DFT results

Cr4BaO9 [P-6c2] by PBE+U -> a 6.923 Å, c-axis lattice parameter 10.40 Å